Relaxed structures from a DFT study of a free-standing (010) film of 4 cation layers cut from polar orthorhombic (Pca21) Hf0.5Zr0.5O2; polar axis c, Hf and Zr in alternate planes, with 2 × (O replaced by 2 F) on each face per 27 Å² cell

They can include metastable forms, forms that only their symmetry keeps from distorting, and reference structures, such as a clean host or a free molecule. Many lattices were held, and may come from another functional. Learned potentials proposed many of the starting structures, and made any amorphous part.

A film (8 F, 4 Hf, 12 O and 4 Zr atoms), relaxed in r2SCAN+rVV10:
28
Lattice="5.0614 0 0 -0.0189 5.2481 0 0 0 24.3" pbc="T T F"
F 4.377 3.255 6.989
F 1.841 4.6 7.051
F 1.873 1.942 7.746
F 4.435 0.675 7.761
Hf 1.226 0.149 8.64
Zr 3.75 2.529 8.604
O -0.004 3.92 9.594
O 2.51 4 9.604
O 2.48 1.264 10.004
O 5.025 1.414 9.994
Hf 1.255 2.791 10.969
Zr 3.777 5.131 10.982
O 3.057 3.361 11.98
O 0.528 4.491 12.015
O 0.592 1.845 12.635
O 3.113 0.765 12.656
Zr 3.904 2.545 13.638
Hf 1.367 0.126 13.655
O 0.333 3.635 14.676
O 2.851 4.289 14.656
O 0.03 1.021 15.011
O 2.543 1.642 14.999
Zr 3.626 0.072 16.19
Hf 1.077 2.545 16.196
F 2.57 3.61 17.118
F 0.052 4.229 17.131
F 2.089 0.929 17.288
F 4.64 1.705 17.311
